Simulation summary

r2SCAN on r2SCAN+rVV10 geometries run on clean In0.5Ga0.5As(110) slab, surface Ga atom (bonded to 3 As, and to O of the adsorbate; 0.5 Å below the adsorbate-free surface's top heavy atom) beside intact adsorbed hexafluoroacetylacetone (enol), adsorbate coverage of 0.69 per nm² (remark: the alloy is an ordered stand-in) finished: Bader charge on Ga in the ground state = 0.93 e, q_Bader(Ga) with the core hole (hole charge included) = 0.92 e
PBEsol on HSE06 geometries run on aluminum nitride AlN, silver-on-aluminum substitution, charge -1, spin 1/2, about C3v symmetry, nucleus: N with 3 Al at 1.81 to 1.84 Å and 1 Ag at 2.18 Å, 3.49 Å from the atom with the most spin, mean of 3 alike finished: ¹⁴N isotropic hyperfine coupling constant = 1.89 MHz, nitrogen-14 anisotropic hyperfine parameter (A∥ − a)/2 = 3.50 MHz, ¹⁴N quadrupole coupling constant e²qQ/h = 1.11 MHz, local spin population from Voronoi analysis = 0.070 electrons
transition-state theory on r2SCAN+rVV10 run on GeSe2 in non-crystalline form, one H2O molecule, at the migration bottleneck of one glass model, centred 1.84 Å from the nearest atom before gas insertion, tightest contact 2.30 Å from guest H to host Se (remark: not checked against measurements; a learned potential made the glass; may hold only below about 10^3 Pa; a lower path may be missing; uncertain by an order of magnitude or more; a real film may be far more permeable) finished: common logarithm of that cell's permeation coefficient in mol/(m s Pa) for a dilute gas at 25 °C = -16.1
r2SCAN+rVV10 run on single Cd atom on freestanding monolayer 1H-WS2 with one W and its six coordinating S atoms removed, at the relaxed adatom position (remark: this method missed its lab check) finished: out-of-plane distance from the center plane of the sheet = 0.00 Å
RPBE//rev-vdW-DF2 run on adsorbed Si3H8 reacting with adsorbed F to give adsorbed SiH3SiH2SiH2 plus adsorbed HF on the ZrSi2(021) surface (axes c < a < b) terminated by Si (remark: not checked against measurements; an adsorbed state has a lower form, perhaps behind a barrier; a pose with a barely broken bond is lower) finished: reaction energy with each species adsorbed separately = 0.14 eV
hybrid DFT (HSE06) run on H_i defect in amorphous In-Ta oxide, cation ratio In:Ta = 5:1, mean over 4 sites having 2 In around them, EF set at the CBM, ½H2 as reference (remark: a learned potential made the glass; not checked against measurements; single trapped electrons weren't searched, and may be lower in hybrids) finished: formation energy E_f of the -1 charge state (-1 state restricted to the hydride) = 0.93 eV
DD-PBE0 on HSE06 geometries run on monoclinic ZrO2, complex formed by a germanium-on-zirconium substitution and a carbon-on-oxygen substitution, charge +1, spin 1/2, on the O site with 4 Zr at a mean 2.21 Å, about C1 symmetry, nucleus: Zr with 7 O at 2.01 to 2.43 Å, 3.39 Å from the atom with the most spin (remark: this charge is never the stable one; the isotropic part is numerically unsure by about 3 MHz; the isotropic part lacks core polarization) finished: ⁹¹Zr isotropic hyperfine coupling constant = -5.87 MHz
rev-vdW-DF2 run on CH3CH2O adsorbed on Ir(111) precovered with 2.9 CH2CHCH2 per nm², 1.03 nm² cell (remark: the layer rearranges into a higher form than its reference, and a lower one may exist) finished: net Bader charge of the adsorbate = -0.42 e, adsorption-induced work function change = 0.29 eV, highest harmonic vibrational frequency of the adsorbate = 3014 cm⁻¹
r2SCAN+rVV10 run on bare Ti(0001), C atom (in C6H12NSi2; bonded to 3 H and Si; C-Si 1.86 Å) of reacted SiMe3(NHSiMe3) (split into C6H12NSi2 (on Ti) and 7 × H (on Ti)), coverage 0.84 per nm² (remark: other products may be lower) finished: length of the C–H bond = 1.09 Å, vertical position with respect to the top non-H surface atom prior to adsorption = 4.2 Å
PBE0-D3(BJ)//ωB97X-D3(BJ) run on reactant complex of the gas-phase oxidative addition Pt(CH3)2(cod) + HF → PtH(CH3)2(cod)F, singlet; cod: 1,5-cyclooctadiene (remark: not checked against measurements) finished: ΔH(298 K) relative to separated reactants = -31.9 kJ/mol
LAK on r2SCAN geometries run on amorphous 1:2:1 indium-gallium-zinc oxide, Ga atom (bonded to 4 O at 1.81 to 1.91 Å), defect-free, melt-quenched sample 6 (remark: such values missed their lab check; a learned potential made the glass) finished: ⁷¹Ga quadrupolar coupling constant C_Q = 18.4 MHz
collision-limit rate theory on ωB97M-V//ωB97X-D3(BJ) run on the gas-phase ligand exchange Al(CH3CH(CH3)O)(CH3)2 + In(CH3)3 → Al(CH3)3 + In(CH3CH(CH3)O)(CH3)2 (remark: not checked against measurements; no saddle was found, and the real rate may be far lower) finished: upper bound on log10 k_HPL at 100 °C (k in cm³/molecule/s) = -21.1, upper bound on log10 k_HPL at 200 °C (k in cm³/molecule/s) = -18.8, upper bound on log10 k_HPL at 300 °C (k in cm³/molecule/s) = -17.3, upper bound on log10 k_HPL at 400 °C (k in cm³/molecule/s) = -16.2
r2SCAN+rVV10 run on CuCl2 surface with (001) orientation, reaction Cu* + dmpe(g) → Cu(dmpe)* (dmpe = 1,2-bis(dimethylphosphino)ethane) at a top Cu atom (originally bonded to 4 Cl), periodic surface cell, 1.67 nm² in area (remark: not checked against measurements; a lower magnetic state may exist; a state may be metastable) finished: energy of reaction for ligand uptake = -1.63 eV
LAK on r2SCAN geometries run on amorphous In-Ga mixed oxide with a molar In-to-Ga ratio of 2:1, O atom (bonded to 3 In; 2.59 Å from the defect) at an O vacancy holding two H (charge 0; as two H on metals; the missing O was bonded to 1 In and 2 Ga; nearest metals Ga at 2.0 Å, Ga at 2.1 Å, In at 2.4 Å, In at 2.9 Å and Ga at 3.6 Å) (remark: such values missed their lab check; a learned potential made the glass) finished: C_Q(¹⁷O) = 5.50 MHz
RPBE on rescaled r2SCAN geometries run on intermetallic Ni2Al3 (P-3m1, No. 164), free-standing 1 nm thick (11-20) film, 5 atomic layers thick, [1-100] transport direction, T = 300 K (remark: not checked against measurements) finished: width-normalized ballistic conductance at ΔEF = -0.2 eV = 8.54 G₀/nm, width-normalized ballistic conductance at ΔEF = -0.1 eV = 8.11 G₀/nm, width-normalized ballistic conductance at ΔEF = +0.1 eV = 6.51 G₀/nm, width-normalized ballistic conductance at ΔEF = +0.2 eV = 6.89 G₀/nm
DFT (r2SCAN) run on amorphous In-Ga oxide (In:Ga = 1:5), O atom (bonded to 1 In and 2 Ga; to 3 Ga without the defect; 3.14 Å from the defect) at an O vacancy holding one H (charge +1; as H on metal; the missing O was bonded to 1 In and 2 Ga; nearest metals Ga at 1.8 Å, In at 2.3 Å, Ga at 3.0 Å, Ga at 3.6 Å and Ga at 3.7 Å) (remark: not checked against measurements; a learned potential made the glass; includes a lasting rearrangement of the glass; without the cell's charged background, about 0.2 eV higher per unit of positive charge; with the core hole its sign may differ) finished: initial-state chemical shift of the O 1s binding energy from its mean in the defect-free film = -0.48 eV, change in the atom's initial-state O 1s binding energy on introducing the defect = -0.69 eV